Computed values

VNi7 in Fm-3m; DFT (PBEsol); mean density of states in a window of roughly ±0.4 eV centred on E_F: 1.426 states/eV per atom; near-E_F spin polarization: -17.66 %; largest on-site spin moment: 0.518 μ_B
Al2Fe3B2 in Cmmm, #65, (100)-oriented surface, film 5.8 angstroms in thickness; r2SCAN meta-GGA (remark: doubtful); surface energy per unit area: 2.63 J/m^2
Zn2SnS4 in P-42m; HSE06 hybrid DFT; calculated density: 3.975 g/cm3; avg. NN distance r_NN: 2.365 angstrom; unit-cell edge length a: 5.452 angstrom; lattice constant c: 5.308 angstrom; mean separation ⟨d⟩ between sulfur and its 3 closest neighbors: 2.374 angstrom
Al2VNb in P4/mmm, #123; r²SCAN+SOC; mean density of states in a window of roughly ±0.4 eV centred on E_F: 0.604 states/eV per atom
Zn4RhIrSi2, (11-20)-oriented film, around 8 angstroms thick, outermost iridium swapped out for ruthenium; r2SCAN meta-GGA; theoretical band gap: 0.00 eV
Ag4RhSc5 in P4/mmm, #123, titanium substitutional on scandium (Ti_Sc) (next to 8 Ag), substitution level 1/20; r2SCAN meta-GGA; unit-cell edge length a: 3.327 angstrom; lattice constant c: 17.25 angstrom; doped-site bond distance d_avg, averaged over the 8 nearest neighbours: 2.929 angstrom; lattice volume change on a per-atom basis: -0.602 %
Cs4CrTe4 in I-42m, (110) surface, 5.3 Å film; BEEF-vdW; magnetization M: 0.22 μB per atom
Bi3PS3 in P21/m, #11, (010)-oriented surface, film 4.1 angstroms in thickness; DFT (PBEsol); E_vac − E_VBM: 5.18 eV
GaCuIrV in F-43m, #216, (110)-oriented surface, film 10.5 angstroms in thickness; DFT (PBEsol); surface energy per unit area: 1.95 J/m^2
PdMo2Hf3 in Cmmm, #65, neutral molybdenum on the palladium site (Mo_Pd), vs. pure elements, 24 atoms/cell; r2SCAN meta-GGA; defect formation energy: 1.96 eV
CoRuSc2 in Fm-3m, #225, (110)-oriented surface, film 6.6 angstroms in thickness; AM05 (remark: doubtful: it includes the strain energy of another functional's geometry); surface energy per unit area: 2.24 J/m^2
CoBaF6 in R-3m, #166, neutral barium vacancy defect (Vac_Ba), calculated in a cell of 32 atoms; HSE06 hybrid DFT (remark: doubtful: the run may have ended in a false, metastable or unconverged electronic or spin state); theoretical maximum gap around the Fermi energy: 1.351 eV; theoretical E_gap (HOMO-LUMO): 0.919 eV; cell spin magnetic moment: 6 μ_B; largest on-site spin moment: 1.916 μ_B
FeCs3Br5 in I4/mcm, #140, chlorine substitutional on bromine (Cl_Br) (next to 1 Fe), substitution level 1/20; r2SCAN meta-GGA; cell spin magnetic moment: 16 μ_B; largest on-site spin moment: 3.509 μ_B
HfSeHBr in R3m, #160, free-standing 2D crystal, 3 layers thick; HISS+SOC; theoretical lowest direct bandgap: 0.480 eV
Ta5Nb4Pd in P4/mmm; r²SCAN+SOC; V/N: 17.7 Å³ per atom
SnPb2Mg2S5 in R3m, #160, (11-20)-oriented surface, film 7.9 angstroms in thickness; HSE06 hybrid DFT; avg. NN distance r_NN: 2.529 angstrom; height difference between the highest and lowest nuclei in the film: 7.216 angstrom; closest atom–atom distance: 2.436 angstrom